According to r2SCAN meta-GGA, LaSnS3 (Pnma, orthorhombic) has a formation enthalpy of -1.43 eV/atom.
At the r2SCAN meta-GGA level, Sc4PdZn (P4/mmm, tetragonal) shows a formation enthalpy of -0.42 eV/atom.
At the HSE06 hybrid DFT level, Ag2CuPdCl6 (P1, triclinic) shows a largest unsigned sphere-projected magnetic moment among copper sites of 0.62 μB.
According to r2SCAN+U, BaTbMn2O6 (P21/c, monoclinic) has a barium 5p occupation number per atom of 5.9, a centroid of the occupied Ba 5p PDOS (EF = 0) of -11.16 eV, a terbium 5d occupation number per atom of 1.1, a centroid of the occupied Tb 5d PDOS (EF = 0) of -3.82 eV, a manganese 3d occupation number per atom of 4.9 and a centroid of the occupied Mn 3d PDOS (EF = 0) of -4.41 eV.
According to r2SCAN meta-GGA, MgV2Rh3 (P4/mmm, tetragonal) (remark: metallic, and in good metals electrons carry most of the heat) has a B/G of 2.12, a speed of sound (longitudinal) of 5.79 km s⁻¹, a shear sound velocity of 3.12 km s⁻¹, an average acoustic velocity of 3.48 km s⁻¹, a Debye temperature θD of 429 K and a minimum lattice thermal conductivity of 1.1 W/(m K).
At the r2SCAN+U level, NaLaNiWO6 (P21/m, monoclinic) shows an unsigned on-site spin magnetic moment (Ni, w/ SOC) of 1.70 μB.
At the r2SCAN meta-GGA level, Ir2ZnIn (P4/mmm, tetragonal) shows an electric field gradient (EFG) Vzz at zinc nuclei of 0.48 ×10²¹ V/m², a zinc electric field gradient (EFG) asymmetry parameter of 0.00, an unsigned quadrupole coupling constant (QCC) of Zn of 1.42 MHz, a maximum zinc nuclear quadrupole resonance (NQR) frequency of 0.425 MHz, an electric field gradient (EFG) Vzz at indium nuclei of -0.51 ×10²¹ V/m² and an indium electric field gradient (EFG) asymmetry parameter of 0.00.
According to r2SCAN meta-GGA, Ba3Al2Ge2 (C2/m, monoclinic) has a plasma energy of 2.15 eV, a root-mean-square Fermi velocity of 3.49 ×10⁵ m/s, a figure of merit ρ0λ of 38.9 ×10⁻¹⁶ Ω m², a lowest plasma frequency ωp of 1.50 eV, a ħω_p (max) of 2.42 eV and a resistivity scaling figure of merit ρλ for the best axis of 31.0 ×10⁻¹⁶ Ω m².